Calculated properties

Within DFT-r2SCAN, Pd7Cu4Sn (P-3m1, trigonal) is found to have a real part of the dielectric function at 633 nm of -9.5 and an Im(ε) at 633 nm of 15.
Within DFT-r2SCAN, MgHf3N (Cmcm, orthorhombic) is found to have a real part of the dielectric function at 633 nm of 3.1 and an Im(ε) at 633 nm of 20.
TmRuGa3 (Pm-3m, cubic) was studied in DFT-r2SCAN, where its real part of the dielectric function at 633 nm equals 3.3 and its Im(ε) at 633 nm equals 27.
Heusler LuNi2Sn (Fm-3m, cubic) was studied in DFT-r2SCAN, where its real part of the dielectric function at 633 nm equals -6.1 and its Im(ε) at 633 nm equals 18.
Within DFT-r2SCAN, WMo3B4 (Amm2) is found to have a real part of the dielectric function at 633 nm of -9.8 and an Im(ε) at 633 nm of 20.
TaRh9Sn2 (P4/mmm, tetragonal) was studied in DFT-r2SCAN, where its real part of the dielectric function at 633 nm equals 1.5 and its Im(ε) at 633 nm equals 33.
Ti3ZnC (Pm-3m) was studied in DFT-r2SCAN, where its real part of the dielectric function at 633 nm equals 7.9 and its Im(ε) at 633 nm equals 26.
Within DFT-r2SCAN, Nb2Rh3In (P4/mmm, tetragonal) is found to have a real part of the dielectric function at 633 nm of -0.13 and an Im(ε) at 633 nm of 32.
La2Cu2Ag (Cmmm, orthorhombic) was studied in DFT-r2SCAN, where its real part of the dielectric function at 633 nm equals -9.5 and its Im(ε) at 633 nm equals 9.7.
Sr2MnPtO6 (I4/m, tetragonal) was studied in r2SCAN+U, where its real part of the dielectric function at 633 nm equals 3.0 and its Im(ε) at 633 nm equals 5.5.
YZr2Co3 (P4/mmm, tetragonal) was studied in DFT-r2SCAN, where its real part of the dielectric function at 633 nm equals 11 and its Im(ε) at 633 nm equals 17.
BaPt4Ga4 (P42/nmc) was studied in DFT-r2SCAN, where its real part of the dielectric function at 633 nm equals -8.4 and its Im(ε) at 633 nm equals 19.
Within DFT-r2SCAN, Ca2Ag5Zn2 (P4/mmm, tetragonal) is found to have a real part of the dielectric function at 633 nm of -16 and an Im(ε) at 633 nm of 7.9.
Within DFT-r2SCAN, Sc3RhGa2AlGe2 (Amm2, orthorhombic) is found to have a real part of the dielectric function at 633 nm of 11 and an Im(ε) at 633 nm of 20.
SrZn2Ga6 (P4/mmm, tetragonal) was studied in DFT-r2SCAN, where its real part of the dielectric function at 633 nm equals -12 and its Im(ε) at 633 nm equals 33.
Within DFT-r2SCAN, Sr2Rh4AgSb3 (P-4m2) is found to have a real part of the dielectric function at 633 nm of -1.2 and an Im(ε) at 633 nm of 14.
Within DFT-r2SCAN, SrCa2Ge4 (Immm, orthorhombic) is found to have a real part of the dielectric function at 633 nm of 8.5 and an Im(ε) at 633 nm of 8.5.
Within DFT-r2SCAN, Pd2Ag2Au7 (Immm) is found to have a real part of the dielectric function at 633 nm of -7.0 and an Im(ε) at 633 nm of 17.
HfRhGa4 (Cmcm, orthorhombic) was studied in DFT-r2SCAN, where its real part of the dielectric function at 633 nm equals 2.8 and its Im(ε) at 633 nm equals 29.
ZrRhIrCu (Pmmm, orthorhombic) was studied in DFT-r2SCAN, where its real part of the dielectric function at 633 nm equals 16 and its Im(ε) at 633 nm equals 36.
CaSbAs (Cmcm, orthorhombic) was studied in r2SCAN+rVV10, where its real part of the dielectric function at 633 nm equals -8.0 and its Im(ε) at 633 nm equals 9.0.
LaRu2Al2B (P4/mmm, tetragonal) was studied in DFT-r2SCAN, where its real part of the dielectric function at 633 nm equals 6.2 and its Im(ε) at 633 nm equals 13.
Within DFT-r2SCAN, Au2AgGa (P4/mmm, tetragonal) is found to have a real part of the dielectric function at 633 nm of -16 and an Im(ε) at 633 nm of 15.
YMg4Pd (Pmma, orthorhombic) was studied in DFT-r2SCAN, where its real part of the dielectric function at 633 nm equals -13 and its Im(ε) at 633 nm equals 19.
YSc2Au4Zn (R-3m, rhombohedral) was studied in DFT-r2SCAN, where its real part of the dielectric function at 633 nm equals -11 and its Im(ε) at 633 nm equals 12.
Ag4Al5 (C2/m, monoclinic) was studied in DFT-r2SCAN, where its real part of the dielectric function at 633 nm equals -25 and its Im(ε) at 633 nm equals 17.
Hf5TaN6 (C2/m, monoclinic) was studied in DFT-r2SCAN, where its real part of the dielectric function at 633 nm equals -21 and its Im(ε) at 633 nm equals 5.2.
Within DFT-r2SCAN, Mg5Rh4Ir (P4/mmm, tetragonal) is found to have a real part of the dielectric function at 633 nm of -5.6 and an Im(ε) at 633 nm of 8.8.
Y2Ir5GeB2 (P4/mbm, tetragonal) was studied in DFT-r2SCAN, where its real part of the dielectric function at 633 nm equals 8.6 and its Im(ε) at 633 nm equals 18.
Y3Se2 (P-3m1, trigonal) was studied in r2SCAN+rVV10, where its real part of the dielectric function at 633 nm equals -6.1 and its Im(ε) at 633 nm equals 12.
Ca2Pd7Al12 (P-6) was studied in DFT-r2SCAN, where its real part of the dielectric function at 633 nm equals -3.3 and its Im(ε) at 633 nm equals 18.
Within DFT-r2SCAN, Mg3Cu4Ge4 (Immm, orthorhombic) is found to have a real part of the dielectric function at 633 nm of 0.18 and an Im(ε) at 633 nm of 19.